Relaxed structures from a DFT study of Si on C's site near the interface of Al2O3 on 4H-SiC(0001)

They can include metastable forms and reference structures, such as a clean host or a free molecule. Learned potentials proposed many of the starting structures, and made any amorphous part.

A periodic cell (Al100C149H8O162Si151, charge +2), relaxed in HSE06:
570
Lattice="10.6706 11.0892 0 -11.5242 11.0892 0 0.2194 0.2714 24.2736" pbc="T T T"
C 5.578 9.624 0.143
C -3.36 11.872 0.126
C 7.741 11.878 0.118
C -7.257 15.487 0.137
C -0.781 3.072 0.225
C -3.795 3.736 0.215
C -4.623 6.642 0.228
C 3.42 7.502 0.237
C 0.424 8.197 0.205
C -5.522 9.609 0.184
C 2.566 10.48 0.218
C -1.213 14.162 0.222
C -4.223 14.82 0.21
C 3.844 15.517 0.18
C -5.048 17.729 0.19
C 0.003 19.283 0.208
C -2.836 19.996 0.203
C 0.05 0.081 0.279
C -7.679 7.503 0.279
C -2.431 8.899 0.256
C -8.519 10.462 0.268
C -0.386 11.172 0.286
C -6.361 12.582 0.313
C 4.737 12.6 0.316
C 2.204 2.317 0.36
C 1.283 5.221 0.363
C -1.646 5.967 0.431
C 1.774 13.419 0.361
C 0.85 16.313 0.365
C -2.077 17.056 0.428
Si 4.721 6.144 0.685
Si 6.913 8.399 0.698
Si -2.5 2.514 0.788
Si -6.368 6.18 0.767
Si 1.695 7.004 0.848
Si -4.214 8.386 0.793
Si 3.891 9.222 0.816
Si 8.995 10.674 0.835
Si -5.05 11.334 0.803
Si 6.049 11.347 0.786
Si -2.93 13.596 0.788
Si -5.929 14.333 0.827
Si 5.171 14.353 0.844
Si 0.45 1.828 0.876
Si -3.376 5.438 0.903
Si -7.187 9.195 0.902
Si -10.232 9.886 0.875
Si 0.861 9.89 0.866
Si -2.11 10.668 0.855
Si 0.02 12.921 0.877
Si -3.808 16.523 0.887
Si 1.267 18.091 0.865
Si 2.627 4.033 0.984
Si -1.194 7.688 0.986
Si -8.045 12.142 0.978
Si 3.048 12.155 0.965
Si 2.197 15.136 0.996
Si -1.619 18.778 0.972
Si -0.399 4.729 1.052
Si -0.83 15.816 1.05
C 4.716 6.166 2.606
C 6.946 8.45 2.607
C -2.504 2.516 2.725
C -6.372 6.217 2.708
C -4.197 8.425 2.715
C 3.859 9.235 2.687
C 9.02 10.664 2.744
C -5.063 11.367 2.725
C 6.034 11.381 2.724
C -2.936 13.601 2.726
C -5.933 14.333 2.74
C 0.485 1.793 2.775
C 2.612 4.005 2.837
C -3.371 5.463 2.791
C 1.753 6.96 2.77
C -1.218 7.697 2.844
C -7.217 9.191 2.778
C -10.193 9.914 2.773
C 0.91 9.921 2.768
C -2.081 10.658 2.756
C -8.061 12.129 2.825
C 3.033 12.148 2.816
C 0.054 12.888 2.776
C 5.167 14.354 2.752
C 2.177 15.111 2.845
C -3.81 16.551 2.787
C 1.31 18.048 2.775
C -1.655 18.789 2.838
C -0.382 4.734 2.885
C -0.821 15.822 2.885
Si 5.184 7.931 3.008
Si 7.315 10.16 3.337
Si -1.233 1.302 3.381
Si -2.106 4.231 3.43
Si -5.086 4.993 3.386
Si 3.042 5.736 3.388
Si -2.942 7.195 3.405
Si -5.918 7.938 3.356
Si -8.919 8.681 3.406
Si 2.19 8.688 3.376
Si -0.803 9.433 3.409
Si -3.787 10.146 3.375
Si -6.761 10.894 3.411
Si 4.33 10.917 3.388
Si -9.776 11.635 3.413
Si 1.32 11.646 3.408
Si -1.664 12.383 3.39
Si -4.64 13.093 3.359
Si 6.46 13.12 3.36
Si -7.621 13.855 3.427
Si 3.475 13.883 3.426
Si -2.54 15.311 3.427
Si -5.524 16.054 3.363
Si 2.61 16.844 3.412
Si -0.377 17.557 3.449
Si -3.382 18.288 3.363
Si -1.231 20.524 3.404
Si 0.903 3.499 3.453
Si 0.059 6.472 3.456
Si 0.473 14.595 3.457
Si 5.13 7.904 5.199
C -1.229 1.311 5.288
C 0.896 3.491 5.331
C -2.089 4.248 5.317
C -5.081 5.002 5.286
C 3.011 5.683 5.301
C 0.069 6.471 5.335
C -2.935 7.204 5.298
C -5.923 7.942 5.268
C 2.215 8.68 5.293
C -0.791 9.432 5.301
C -3.782 10.141 5.276
C 7.319 10.202 5.264
C -6.774 10.889 5.299
C 4.309 10.996 5.293
C -9.774 11.632 5.304
C 1.331 11.652 5.304
C -1.657 12.385 5.293
C -4.638 13.074 5.271
C 6.456 13.136 5.272
C -7.63 13.837 5.315
C 3.464 13.902 5.313
C 0.476 14.6 5.335
C -2.529 15.328 5.317
C -5.497 15.983 5.28
C 2.605 16.839 5.306
C -0.389 17.554 5.33
C -3.42 18.294 5.281
C 1.753 19.77 5.302
C -1.237 20.526 5.3
Si 0.481 1.774 5.941
Si 2.598 3.958 5.944
Si -0.377 4.739 5.946
Si -3.37 5.487 5.924
Si -6.352 6.232 5.925
Si -1.229 7.704 5.929
Si -4.219 8.429 5.918
Si -7.2 9.167 5.922
Si 0.893 9.942 5.943
Si -2.088 10.661 5.92
Si 9.053 10.7 5.929
Si -5.063 11.362 5.915
Si 6.029 11.439 5.924
Si -8.058 12.112 5.928
Si 3.016 12.206 5.933
Si 0.041 12.877 5.94
Si -2.953 13.596 5.928
Si 8.152 13.625 5.929
Si -5.909 14.279 5.923
Si 5.181 14.376 5.92
Si 2.18 15.12 5.941
Si -0.817 15.822 5.948
Si -3.817 16.54 5.934
Si 1.333 18.057 5.948
Si -1.629 18.808 5.941
Si 0.488 21.002 5.934
Si 4.709 5.949 6.048
Si 1.774 6.947 5.955
Si 7.159 8.578 6.079
Si 3.763 9.427 6.072
C 0.478 1.774 7.821
C 2.614 3.99 7.83
C -0.376 4.738 7.826
C -3.36 5.49 7.803
C 1.766 6.951 7.832
C -1.228 7.709 7.803
C -4.225 8.433 7.803
C -7.211 9.17 7.815
C 0.914 9.91 7.821
C -2.091 10.659 7.802
C 9.005 10.665 7.808
C -5.078 11.374 7.799
C 6.019 11.398 7.803
C -8.063 12.124 7.811
C 3.032 12.149 7.816
C 0.052 12.868 7.822
C -2.957 13.604 7.815
C 8.146 13.614 7.815
C -5.917 14.34 7.814
C 5.184 14.367 7.806
C 2.185 15.101 7.824
C -0.813 15.826 7.827
C -3.797 16.573 7.808
C 4.319 17.316 7.812
C 1.326 18.04 7.827
C -1.671 18.798 7.808
C 0.476 20.991 7.816
C 4.737 6.176 7.892
C 6.877 8.449 7.872
C 3.872 9.211 7.898
Si -0.813 3.007 8.441
Si -1.658 5.99 8.446
Si -2.522 8.932 8.44
Si -0.383 11.139 8.443
Si -3.388 11.874 8.444
Si -6.348 12.611 8.434
Si 4.745 12.65 8.437
Si -1.248 14.091 8.442
Si 3.898 15.594 8.444
Si -0.792 22.227 8.447
Si 1.33 5.219 8.47
Si -4.638 6.711 8.455
Si 3.456 7.444 8.483
Si 0.472 8.179 8.459
Si -5.502 9.654 8.461
Si 5.595 9.701 8.505
Si -8.486 10.407 8.458
Si 2.582 10.454 8.512
Si 7.715 11.896 8.452
Si -9.333 13.354 8.459
Si 1.757 13.383 8.46
Si -4.218 14.853 8.467
Si 6.886 14.876 8.46
Si -7.207 15.54 8.498
Si 0.898 16.317 8.467
Si -2.089 17.069 8.453
Si -5.066 17.775 8.486
Si 3.038 18.539 8.458
Si 0.054 19.267 8.461
Si -2.907 20.041 8.495
C -0.827 2.99 10.315
C -1.641 6.007 10.313
C -4.634 6.706 10.335
C 0.483 8.168 10.347
C -2.527 8.941 10.314
C 8.578 8.946 10.345
C -0.373 11.12 10.32
C -3.411 11.872 10.335
C 7.69 11.878 10.34
C -6.35 12.634 10.301
C 4.747 12.649 10.303
C -1.26 14.077 10.316
C 3.9 15.583 10.334
C -2.074 17.094 10.317
C 0.052 19.252 10.345
C -0.798 22.208 10.322
C 1.33 5.207 10.372
C 3.455 7.45 10.369
C -5.516 9.651 10.36
C 5.586 9.666 10.386
C -8.492 10.422 10.358
C 2.598 10.443 10.393
C -9.329 13.366 10.363
C 1.767 13.38 10.363
C -4.208 14.889 10.378
C 6.896 14.894 10.37
C -7.201 15.561 10.373
C 0.895 16.298 10.368
C -5.062 17.797 10.355
C 3.025 18.533 10.35
Si 0.471 1.765 10.907
Si -0.414 4.731 10.944
Si -2.105 10.658 10.911
Si 8.999 10.671 10.925
Si 0.043 12.855 10.906
Si -2.974 13.591 10.907
Si 8.127 13.603 10.906
Si -5.903 14.343 10.944
Si 5.197 14.367 10.926
Si -0.842 15.814 10.945
Si 4.336 17.314 10.944
Si 2.617 3.997 10.972
Si -3.313 5.551 11.036
Si 4.758 6.216 10.964
Si 1.747 6.924 10.98
Si -1.245 7.727 10.963
Si -4.225 8.422 10.995
Si 6.871 8.426 11.018
Si -7.222 9.164 10.961
Si 3.873 9.176 10.979
Si 0.895 9.884 10.971
Si -5.124 11.375 10.982
Si 5.975 11.399 10.996
Si -8.036 12.15 10.967
Si 3.059 12.174 10.98
Si 2.199 15.102 10.955
Si -3.741 16.633 11.048
Si 1.325 18.011 10.973
Si -1.663 18.808 10.978
Si 0.479 20.969 10.959
H 0.493 1.719 12.38
H 0.07 12.807 12.379
H 4.309 17.289 12.433
O -0.529 4.664 12.522
H 4.735 6.198 12.452
O -2.024 10.74 12.54
O -0.964 15.751 12.523
O 2.768 4.012 12.646
O 1.83 6.88 12.637
O -1.354 7.904 12.612
O -4.189 8.29 12.59
O 6.91 8.295 12.609
O -7.345 9.256 12.608
O 3.764 9.271 12.621
O 0.878 9.675 12.607
O 9.073 10.747 12.55
O -5.352 11.421 12.606
O 5.747 11.448 12.619
O -7.891 12.242 12.638
O 3.21 12.266 12.649
O -3.092 13.532 12.563
O 8.008 13.539 12.561
O -5.912 14.273 12.609
O 5.192 14.294 12.594
O 2.361 15.118 12.63
O 1.405 17.966 12.63
O -1.775 18.987 12.621
O 0.456 20.764 12.595
O -3.104 5.723 12.658
O -3.534 16.816 12.666
Al -6.85 10.823 13.48
Al 4.242 10.843 13.491
Al -2.992 7.432 13.556
Al -7.513 13.985 13.576
Al 3.609 14.015 13.563
Al -3.409 18.522 13.566
Al -1.73 4.101 13.673
Al 1.993 8.482 13.697
Al -0.935 9.432 13.699
Al -2.155 15.177 13.678
Al 1.579 19.576 13.682
Al -1.347 20.524 13.704
Al -1.961 12.127 13.758
Al 9.145 12.135 13.766
Al -4.616 13.456 13.767
Al 6.486 13.461 13.76
Al 2.128 16.512 13.942
Al 2.552 5.415 13.953
O -0.762 2.618 14.135
O -1.189 13.696 14.132
O -0.621 11.112 14.412
O 10.495 11.122 14.405
O -3.349 3.779 14.586
O -2.405 8.908 14.614
O -8.381 10.144 14.594
O 2.71 10.14 14.604
O -3.568 12.117 14.603
O 7.536 12.124 14.605
O -6.382 13.037 14.642
O 4.723 13.057 14.639
O -3.777 14.864 14.589
O -2.822 20.003 14.616
O 3.933 4.391 14.736
O 2.868 7.082 14.732
O 3.512 15.492 14.73
O 2.448 18.174 14.724
O 0.468 8.765 14.786
O 0.048 19.849 14.777
Al -9.993 11.067 14.883
Al 1.085 11.05 14.888
O -9.485 12.781 14.874
O 1.594 12.759 14.893
O 1.263 4.554 14.967
O 0.841 15.636 14.957
Al 0.71 2.806 15.063
O -1.326 5.223 15.057
O -5.949 10.464 15.136
O 5.137 10.492 15.148
Al 0.279 13.887 15.066
O -1.749 16.301 15.059
O -3.467 6.821 15.238
O -3.883 17.913 15.241
Al -3.141 5.142 15.727
Al -3.563 16.231 15.728
Al -4.415 11.179 15.779
Al 6.685 11.193 15.782
Al 0.139 5.493 15.989
Al -0.281 16.576 15.983
Al -7.276 9.618 16.066
Al 3.814 9.624 16.075
Al -2.949 8.383 16.221
Al 4.318 12.467 16.245
Al -3.37 19.48 16.221
Al -6.78 12.467 16.252
Al -7.08 15.483 16.423
Al 4.02 15.485 16.418
Al 2.838 7.167 16.49
Al 2.417 18.255 16.483
O -0.135 2.393 16.635
O 0.975 6.892 16.633
Al 0.372 8.619 16.614
O -10.508 10.687 16.619
O 0.576 10.678 16.629
O -0.576 13.484 16.637
O 0.554 17.977 16.627
Al -0.047 19.705 16.605
O -6.57 8.01 16.824
O 4.525 8.013 16.817
O -8.788 8.885 16.84
O -5.292 15.468 16.756
O 5.808 15.469 16.756
O 2.307 8.888 16.86
O -3.731 10.014 16.897
O 7.367 10.02 16.89
O -5.121 12.47 16.893
O 5.976 12.476 16.896
O -7.627 11.123 17.022
O 3.466 11.128 17.036
O -7.468 13.864 17.14
O 3.626 13.866 17.13
O -1.396 8.456 17.154
O -1.815 19.549 17.15
O -2.208 5.069 17.32
O 3.254 5.538 17.267
O -2.636 16.166 17.322
O 2.83 16.627 17.262
Al 0.239 0.952 17.572
O 0.346 4.704 17.64
Al -0.201 12.041 17.569
O -0.079 15.793 17.636
O -3.806 7.448 17.713
Al -4.676 14.037 17.689
Al 6.426 14.042 17.694
O -4.232 18.546 17.708
Al -1.058 3.569 17.751
Al -1.491 14.665 17.752
Al -9.176 10.443 17.855
Al 1.911 10.452 17.863
O -2.997 13.72 18.087
O 8.106 13.717 18.088
Al -5.468 7.784 18.2
Al 5.628 7.787 18.193
Al 1.88 5.168 18.412
Al -2.457 6.48 18.361
O -9.675 12.188 18.384
O 1.41 12.199 18.38
Al 1.453 16.264 18.406
Al -2.877 17.585 18.357
O -1.446 11.23 18.547
O 9.657 11.222 18.536
O 0.574 9.063 18.622
Al -8.243 13.202 18.581
Al 2.847 13.209 18.569
O 0.16 20.158 18.613
Al -3.97 10.314 18.682
Al 7.122 10.317 18.674
O -5.547 9.481 18.89
O 5.541 9.49 18.874
Al -1.205 9.066 18.974
Al -1.621 20.179 18.969
O -0.459 2.607 19.228
O 2.378 3.556 19.204
O -0.9 13.712 19.235
O 1.949 14.65 19.199
O -8.395 9.986 19.344
O -1.283 7.242 19.426
O 2.677 10.015 19.366
Al 8.724 12.547 19.394
Al -2.38 12.554 19.398
O -5.357 14.547 19.356
O 5.739 14.553 19.358
O -1.701 18.343 19.422
O -5.738 6.46 19.512
O 5.363 6.455 19.498
O -6.92 12.271 19.475
O 4.169 12.286 19.477
O -2.903 9.31 19.619
O 8.188 9.307 19.601
O -4.157 11.903 19.553
O 6.944 11.903 19.55
O 1.689 6.432 19.682
Al -6.787 10.464 19.672
Al 4.3 10.477 19.652
O 1.269 17.524 19.679
O -2.967 5.514 19.768
Al 1.777 8.41 19.823
O -3.388 16.617 19.764
Al 1.355 19.508 19.831
Al -4.623 5.118 19.943
Al -5.043 16.205 19.928
Al 1.014 2.833 20.111
Al 0.58 13.932 20.104
Al -5.599 13.13 20.443
Al 5.491 13.141 20.447
O -7.725 8.12 20.617
O 3.391 8.131 20.571
Al -1.677 6.289 20.925
Al -2.09 17.387 20.917
O -1.309 20.801 20.929
Al 4.422 6.883 21.032
O -0.887 9.697 20.98
O -10.006 12.451 21.041
O 1.075 12.466 21.045
Al -6.67 6.885 21.051
O 0.676 4.172 21.194
O -1.917 12.25 21.202
O 9.191 12.25 21.2
O 0.252 15.268 21.193
Al 1.495 5.808 21.421
Al -2.584 9.188 21.414
Al 8.533 9.195 21.387
O -6.59 10.319 21.438
O 4.512 10.329 21.418
Al 1.082 16.897 21.42
O 1.369 9.048 21.513
Al -0.382 11.361 21.496
Al 10.729 11.353 21.489
O 0.943 20.182 21.52
O 3.416 5.47 21.596
O -7.112 13.629 21.599
O 3.991 13.651 21.606
O 2.994 16.561 21.608
O -0.088 6.828 21.741
O -2.822 7.4 21.717
O -0.496 17.929 21.733
O -3.23 18.502 21.715
O -4.657 5.144 21.783
O 5.724 7.868 21.835
O -4.325 13.426 21.792
O 6.771 13.426 21.792
O -5.074 16.232 21.767
O -5.379 7.869 21.862
O -1.858 4.69 22.02
Al -8.068 9.32 22.04
Al 3.026 9.334 21.998
O -3.835 10.355 21.975
O 7.279 10.354 21.962
O -2.28 15.79 22.018
Al -8.544 12.515 22.124
Al 2.549 12.549 22.108
Al 5.754 9.592 22.447
Al -3.274 12.029 22.378
Al 7.829 12.032 22.367
Al -3.446 3.955 22.517
Al -0.019 8.521 22.515
Al -5.351 9.589 22.489
Al -3.869 15.045 22.51
Al -4.635 17.868 22.534
Al -0.421 19.605 22.52
Al -4.217 6.781 22.57
Al -7.599 15.133 22.589
Al 3.516 15.157 22.616
Al -0.263 4.212 22.733
Al -0.687 15.304 22.731
O -8.337 10.951 23.047
O 2.732 10.974 23.003
O -7.575 8.053 23.146
O 3.522 8.065 23.105
O -1.746 9.137 23.136
O -0.057 11.441 23.149
O -11.126 11.457 23.143
O -2.126 20.257 23.099
O 2.6 2.796 23.181
O 1.226 5.254 23.226
O 2.179 13.91 23.185
O 0.793 16.35 23.228
H -6.17 12.844 23.494
H 4.932 12.872 23.495
H -1.374 6.285 23.616
H -1.806 17.371 23.614
